Calculated properties

Compound  Symmetry  System  Method  Remark  Result
hexagonal La2O3  P-3m1  Hf on La's site next to interstitial H, charge +2, C1 symmetry, local vibrational mode: the 2nd highest of 3 found about its light atoms, a bend or wag of H across its bond to O  DFT (r2SCAN)  -  harmonic vibrational wavenumber 1085 cm⁻¹; harmonic frequency with the defect's H replaced by D 779 cm⁻¹
β-Ga2O3  C2/m  C–Ge complex (CO–GeGa), charge 0, at a 3-fold site of O and a 4-fold site of Ga, C1 symmetry, local vibrational mode: the 2nd highest of 2  RPBE at r2SCAN's lattice  its lab check passed, but had no case like this; may lie within the host's longitudinal optical band  harmonic vibrational wavenumber 847 cm⁻¹
ordered Hf0.5Zr0.5O2  Pc  Ti–H complex (Ti_Hf–H_i), polar orthorhombic phase, Hf and Zr in alternate (001) planes, charge 0, C1 symmetry, local vibrational mode: the highest of 3, mainly a stretch of O-H  HSE06 at r2SCAN's lattice  -  harmonic vibrational wavenumber 3686 cm⁻¹
α-cristobalite SiO2(101) surface with 4.9 single silanol groups per nm²  -  band of the rock of CH3 bonded to C (mixed with the rock of CH3 bonded to N; the highest in wavenumber of 3 such; 4 modes per cell) at the reacting site after the step O-H* + Hf(NEtMe)4 → O-Hf(NEtMe)3* + HNEtMe, 1.6 nm² supercell  r2SCAN+rVV10  such values missed their lab check in r2SCAN+rVV10; the product may have lower forms  intensity-weighted harmonic frequency ΣI_iω_i/ΣI_i 1081 cm⁻¹
β-Si3N4(0001) surface terminated with 6.0 NH2 and 6.0 NH per nm²  -  band of the antisymmetric Si-N stretch of NH2 bonded to two Si (mixed with the bend of NH bonded to two Si; 2 modes per cell) at the reacting site after the step N-MoF5* + NH3 → N-MoF4(NH2)* + HF (earlier: MoF6 binds at N-H and loses F as HF; one surface proton had also moved), 1.5 nm² supercell  r2SCAN+rVV10  such values missed their lab check in r2SCAN+rVV10; the product may have lower forms; less sure, as it couples to atoms that were held  intensity-weighted harmonic frequency ΣI_iω_i/ΣI_i 735 cm⁻¹; harmonic frequency of the deuterated isotopologue (D replacing H) 629 cm⁻¹
cubic In2O3  -  Mo–Si complex (MoIn–SiIn), charge +2, C1 symmetry, further mode above the host's phonon bands: the 2nd highest of 2, largest on an O with 1 Mo, 2 In and 1 O as neighbours  DFT (r2SCAN)  -  harmonic vibrational wavenumber 651 cm⁻¹
Ge(100)-(2×1), with one SH and one H on each dimer, and every SH on the same side of the row  -  loss peak (mostly the Ge-H stretch of GeH bonded to three Ge; the lower in wavenumber of 2 such) in the infrared difference spectrum (after less before, reacting groups only, field normal to the surface, 20 cm-1 line width) of the step S-H* + HfCl4 → S-HfCl3* + HCl, 1.3 nm² cell  r2SCAN+rVV10  the product may have lower forms  ω_harm 2057 cm⁻¹
clean (110) surface of molybdenum  -  band of the twist of CH2 bonded to C and three Mo (mixed with the antisymmetric deformation of CH3 bonded to C; rock of CH3 bonded to C; one mode per cell) at the reacting site after the step ZnEt2 → ZnEt* + Et*, 1.1 nm² supercell  DFT-PBEsol  such values missed their lab check in r2SCAN+rVV10; the product may have lower forms  ω_harm 1110 cm⁻¹
zinc-blende InP  F-43m  Si on In's site next to a vacancy of In, charge -1, C1 symmetry, local vibrational mode: the 3rd highest of 7  PBEsol at r2SCAN's lattice  -  ω_harm (64-site cell, 1 k-point) 382 cm⁻¹
wurtzite GaN  P63mc  Sc on Ga's site next to interstitial Be, charge +2, Cs symmetry, local vibrational mode: the 5th highest of 7, in a phonon gap  DFT (r2SCAN)  its lab check passed, but had no case like this  harmonic vibrational wavenumber 493 cm⁻¹
Si0.5Ge0.5(100) with every dimer's Si capped by OH and its Ge by H, the OH groups on alternate sides of the row  -  band of the symmetric Si-C stretch of CH3 bonded to Si (mixed with the symmetric Si-O stretch of O bonded to two Si; the lower in wavenumber of 2 such; one mode per cell) at the reacting site after the step O-H* + SiMe3(NMe2) → O-SiMe3* + HNMe2, 1.2 nm² supercell  r2SCAN+rVV10  one random arrangement of the alloy; the product may have lower forms  ω_harm 575 cm⁻¹; harmonic frequency of the deuterated isotopologue (D replacing H) 527 cm⁻¹
cubic O3Y2  Ia-3  N on the O site (NO), charge +4, C1 symmetry, local vibrational mode: the 3rd highest of 3, mostly of atoms other than the defect's N  HSE06 at r2SCAN's lattice  its lab check passed, but had no case like this  harmonic vibrational wavenumber 718 cm⁻¹
otherwise H-covered Si(110)  -  band of the bend of SiH bonded to three Si (2 modes per cell) beside the reacting site before the step H2O(g) → OH* + H* (at two bonded surface atoms (bare Si and bare Si)), 1.3 nm² cell  rev-vdW-DF2  -  intensity-weighted harmonic frequency ΣI_iω_i/ΣI_i 603 cm⁻¹
romarchite (OSn)  -  Na–H complex (Na_Sn–H_i), charge 0, C1 symmetry, local vibrational mode: the 3rd highest of 3, a bend or wag of H across its bond to O  DFT (r2SCAN)  -  harmonic vibrational wavenumber 773 cm⁻¹; harmonic frequency with the defect's H replaced by D 572 cm⁻¹; harmonic LVM frequency with one ¹⁶O located 0.98 Å from the defect H replaced by ¹⁸O 771 cm⁻¹
HfSiO4  I41/amd  Si on Hf's site next to a vacancy of Hf, charge -4, C2 symmetry, local vibrational mode: the 3rd highest of 3 found about its light atoms, in a phonon gap  DFT (r2SCAN)  its lab check passed, but had no case like this  harmonic vibrational wavenumber 742 cm⁻¹; ω_harm (defect ²⁸Si → ³⁰Si) 735 cm⁻¹
hydroxylated (0001) surface of wurtzite ZnO with 5.6 bridging OH groups per nm²  -  band of the bend of OH bonded to three Zn (the lower in wavenumber of 2 such; one mode per cell) at the reacting site before the step O-H* + HfCl4 → O-HfCl3* + HCl, 1.1 nm² supercell  r2SCAN+rVV10  such values missed their lab check in r2SCAN+rVV10; the slab has an unscreened polarization field; less sure, as it couples to atoms that were held  ω_harm 437 cm⁻¹; harmonic frequency of the deuterated isotopologue (D replacing H) 345 cm⁻¹
amorphous InGaZnO4 surface carrying 6.9 × 10¹⁴ OH/cm²  -  band of the Ga-O stretch of OH bonded to Ga (mixed with the Al-C stretch of CH3 bonded to Al; the higher in wavenumber of 2 such; 2 modes per cell) at the reacting site after the step O-H* + O-AlMe2* → (O)2AlMe* + CH4 (earlier: AlMe3 monomer binds at O-H and loses Me as CH4), 1.2 nm² supercell  rev-vdW-DF2  such values missed their lab check in r2SCAN+rVV10; one small patch, and a learned potential made the glass; the product may have lower forms  intensity-weighted harmonic frequency ΣI_iω_i/ΣI_i 659 cm⁻¹
Ru(0001) with hcp-site O at one-quarter-monolayer coverage in a (2×2) arrangement  -  band of the bend of CH bonded to two C and Ru (mixed with the C-C stretch of CH bonded to two C and Ru; the 4th highest in wavenumber of 7 such; 6 modes per cell) at the reacting site after the step RuCp2 → Ru(C5H5)* + C5H5*, 1.0 nm² supercell  rev-vdW-DF2  such values missed their lab check in r2SCAN+rVV10; another conformer than in r2SCAN+rVV10; the product may have lower forms  intensity-weighted harmonic frequency ΣI_iω_i/ΣI_i 1010 cm⁻¹
clean (110) surface of tantalum  -  band of the bend of CH bonded to two C and two Ta (mixed with the C-C stretch of CH bonded to two C and two Ta; the 7th highest in wavenumber of 9 such; one mode per cell) at the reacting site after the step RuCp2 → Ru(C5H5)* + C5H5*, 1.2 nm² supercell  DFT-PBEsol  such values missed their lab check in r2SCAN+rVV10; the product may have lower forms  ω_harm 808 cm⁻¹
clean (110) surface of tungsten  -  band of the Ru-C stretch of C bonded to O, Ru and two W (the lower in wavenumber of 2 such; one mode per cell) at the reacting site after the step Ru(dmbd)(CO)3 → Ru(dmbd)(CO)2* + CO* (dmbd = 2,3-dimethylbutadiene), 1.1 nm² supercell  r2SCAN+rVV10  such values missed their lab check in r2SCAN+rVV10; the product may have lower forms  ω_harm 461 cm⁻¹; harmonic frequency of the deuterated isotopologue (D replacing H) 460 cm⁻¹
clean (111) surface of iridium  -  band of the Ir-C stretch of CH2 bonded to C and Ir (one mode per cell) at the reacting site before the step ZnEt* → Zn* + Et* (earlier: ZnEt2 dissociates at its bond to Et), 1.0 nm² supercell  r2SCAN+rVV10  such values missed their lab check in r2SCAN+rVV10; noisy force constants  ω_harm 481 cm⁻¹; harmonic frequency of the deuterated isotopologue (D replacing H) 436 cm⁻¹
4H-CSi  P6_3mc  B–B complex (BSi–BSi), 4H polytype, charge 0, C1 symmetry, local vibrational mode: the 2nd highest of 4, mostly of atoms other than the defect's B and B, in a phonon gap  DFT (r2SCAN)  its lab check passed, but had no case like this  harmonic vibrational wavenumber 718 cm⁻¹; vibrational frequency in the harmonic approximation with boron-10 substituted for both of the defect's boron-11 atoms 719 cm⁻¹
AlAs  -  O on the As site (OAs), charge -1, Cs symmetry, local vibrational mode: the highest of 8  DFT (r2SCAN)  -  harmonic vibrational wavenumber 593 cm⁻¹; ω_harm (64-site cell, 1 k-point) 591 cm⁻¹; harmonic vibrational frequency with ¹⁸O substituted for ¹⁶O at the defect O atom 567 cm⁻¹
AsGa  -  As–C complex (AsGa–CAs), charge +1, C3v symmetry, local vibrational mode: the highest of 2, 2-fold degenerate  PBEsol at r2SCAN's lattice  -  ω_harm (64-site cell, 1 k-point) 517 cm⁻¹